amorphous In-Ga-Zn-O (In:Ga:Zn = 1:1:2), O atom (bonded to 2 In and 1 Ga; 2.85 Å from the defect) at an O vacancy with one H 3.4 Å away (charge -1; as H on metal; the missing O was bonded to 1 Ga and 3 Zn; the metals nearest to the vacant site are Zn at 1.5 Å, Ga at 1.6 Å, Zn at 2.8 Å, Zn at 3.3 Å and Zn at 3.4 Å); r²SCAN (remark: not checked against measurements; a learned potential made the glass; metals trap two of the electrons, and in HSE06 such forms are almost never as stable as charge +1; without the cell's charged background, about 0.2 eV higher per unit of positive charge; with the core hole its sign may differ); initial-state chemical shift of the O 1s binding energy from its mean in the defect-free film: -0.20 eV; defect-induced initial-state shift in the O 1s binding energy of the same atom: -0.05 eV
Si at the Σ11 (332)[1-10] symmetric tilt grain boundary of fcc Al, Al substitutional site, 0.6 Å off the boundary plane, 1 solute/1.12 nm²; r²SCAN (remark: this method missed its lab check); segregation energy relative to a substitutional site in bulk Al (negative = favorable segregation): -0.32 eV
the product complex of the gas-phase ligand exchange ReF6 + Zn(C2H5)2 → Re(C2H5)F5 + Zn(C2H5)F, doublet; ωB97X-D3(BJ); length of the Re–F bond that is cleaved in the reaction: 2.03 angstrom; Mayer bond order (MBO) of the Re–F bond cleaved during the reaction: 0.51; length of the Zn–C bond that is cleaved in the reaction: 4.37 angstrom; Mayer bond order (MBO) of the Zn–C bond cleaved during the reaction: 0.00; Re-C bond distance (bond that forms during the reaction): 2.14 angstrom; Mayer bond order for the rhenium–carbon bond established in the course of the reaction: 0.95
rutile GeO2 (P42/mnm) doped with Ti on 4.17% of the Ge sites (1.5×10²¹ cm⁻³), periodic dopants in the neutral charge state, lattice vectors of the r2SCAN-relaxed undoped host, spin-orbit effects omitted; TASK on r²SCAN geometries (remark: not checked against measurements; other states lie between the host-like edges); calculated eigenvalue gap between occupied and empty bands of the doped system on the k-mesh used: 3.124 eV
gaseous NiCl2(AsH3), name: (arsine)dichloronickel; G0W0@ωB97X-D3(BJ)//ωB97X-D3(BJ) (remark: not checked against measurements); ionization energy of occupied level 25, counted from the highest, degenerate levels grouped: 22.4 eV; ionization energy of occupied level 26, counted from the highest, degenerate levels grouped: 24.0 eV
ZnO (P63mc) with Ti on 6.25% of the Zn sites (2.6×10²¹ cm⁻³), periodic array of neutral dopants, at the undoped r2SCAN lattice, site symmetry m, no spin-orbit coupling; LAK on r²SCAN geometries (remark: not checked against measurements; another form is close in energy, and other methods may prefer it); total magnetization per dopant atom: 1.02 μ_B; Ti local moment: 0.88 μ_B; contribution of Ti's neighbours to the magnetic moment: 0.01 μ_B
an O vacancy with added 2 Cl near the interface of SiO2 on Si(001) (model 2), 0.8 Å into the Si from interface 1; HSE06 (remark: one site in one model; shallow levels aren't counted; includes a wider rearrangement of the stack); stable charge q for E_V ≤ E_F ≤ E_C of Si: 0.00 e
aluminum nitride, magnesium dopant on an aluminum site next to a gallium dopant on an aluminum site, charge 0, spin 1/2, about Cs symmetry, nucleus: Al with 4 N at 1.87 to 1.90 Å, 1.9 Å from the atom with the most spin, mean of 2 alike; PBEsol on HSE06 geometries; ²⁷Al quadrupolar coupling constant: 4.49 MHz; local spin population from Voronoi analysis: 0.000 electrons
cobalt monosilicide [P213], cleavage fracture on (100) planes, B20-type structure, d = 1.28 Å across the cleaved interlayer, both faces terminating in Co and Si; r²SCAN (remark: r2SCAN probably overstates the clean faces' magnetism); decohesion energy without relaxation at a separation of 0.15 Å beyond the equilibrium interplanar spacing: 0.169 J m⁻²; decohesion energy without relaxation at a separation of 0.3 Å beyond the equilibrium interplanar spacing: 0.571 J m⁻²; decohesion energy without relaxation at a separation of 0.45 Å beyond the equilibrium interplanar spacing: 1.073 J m⁻²; decohesion energy without relaxation at a separation of 0.49 Å beyond the equilibrium interplanar spacing: 1.213 J m⁻²; decohesion energy without relaxation at a separation of 0.6 Å beyond the equilibrium interplanar spacing: 1.594 J m⁻²; decohesion energy without relaxation at a separation of 0.8 Å beyond the equilibrium interplanar spacing: 2.239 J m⁻²
CH3CCH3(ads) → CH3CCH2(ads) + H(ads) on Al/Cu-terminated η2-CuAl(001) in the b < c < a axis setting; harmonic transition-state theory on optB88-vdW//rev-vdW-DF2 (remark: the same calculation in rev-vdW-DF2 missed its lab check on barriers); log10(k_f/s⁻¹) at 200 °C: 3.9; log10(k_f/s⁻¹) at 300 °C: 5.7; log10(k_f/s⁻¹) at 400 °C: 6.9; log10 of the backward rate constant in site⁻¹ s⁻¹ at 300 °C and unit coverages: 5.5
antiferrodistortive STO, chromium dopant on a titanium site, charge +2, atom: O with 1 Cr at 1.71 Å, 1 Ti at 2.21 Å and 4 Sr at 2.78 to 2.84 Å, 1.7 Å from the defect; HSE06 ΔSCF on r²SCAN geometries (remark: such values missed their lab check; metastable, as the same atoms form a lower defect); O 1s XPS chemical shift vs. the equivalent site in the defect-free crystal: 1.15 eV; O 1s core-level binding energy shift relative to the average over O sites in the perfect crystal: 1.16 eV
rutile SnO2 [P42/mnm], Be migration by the interstitial mechanism, path: the lowest for long-range travel along one line, charge +2; r²SCAN (remark: not checked against measurements); energy barrier to migration with the cell volume changed hydrostatically by -1.5%: 0.782 eV; energy barrier to migration with the cell volume changed hydrostatically by +1.5%: 0.763 eV; migration energy at -2% biaxial strain in the (001) plane: 0.855 eV; migration energy at +2% biaxial strain in the (001) plane: 0.673 eV; diffusion barrier for the most favourable orientation under uniaxial [100] loading, strain -1%: 0.770 eV; diffusion barrier for the most favourable orientation under uniaxial [100] loading, strain +1%: 0.751 eV
In_Mo defect 5.2 Å below the Mo(111) surface; rev-vdW-DF2; z(In) − z(top atoms of clean surface): -5.08 angstrom; In displacement from the ideal lattice site: 0.12 angstrom; distance from the indium atom to its nearest molybdenum neighbor: 2.76 angstrom; Bader charge of the indium atom: -0.10 e; maximum host-atom displacement Δr_max: 0.15 angstrom
Hf(C2O4)2(OH)2(H2O)²⁻ ion in water solution, pentagonal bipyramidal, singlet, ligand bound by 4 carboxyl O; ligand, in any protonation state: oxalate; B3LYP-D4/C-PCM with no outer waters; highest harmonic vibrational frequency: 3865 cm⁻¹
adsorbed Zn cluster of size n = 5 on Cu(100), most stable structure located, not reacted with the substrate; RPBE (remark: the same calculation in r2SCAN+rVV10 missed its lab check; a larger cell may hold a lower, longer shape); E_b/n relative to isolated adatoms (positive = attractive): 0.07 eV; dissociation energy for loss of one atom as an isolated adatom: 0.12 eV; formation energy per metal atom (reference: bulk metal): -0.17 eV; E_b = (E_slab + n E_atom − E_cluster/slab)/n: 0.91 eV; dissociation energy into adsorbed 3-atom and 2-atom clusters: 0.10 eV
β-Si3N4(0001) with NH2 and NH coverages of 6.0 and 6.0 nm⁻², band of the bend of SiH bonded to two Cl and N (mixed with the symmetric Si-N stretch of NH bonded to two Si; skeletal bend at SiH bonded to two Cl and N; the lower in wavenumber of 2 such; one mode per cell) at the reacting site after the step N-H* + SiHCl3 → N-SiHCl2* + HCl, simulation cell of 1.5 nm²; r²SCAN+rVV10 (remark: the product may have lower forms); band composition (share of the assigned motion): 48 %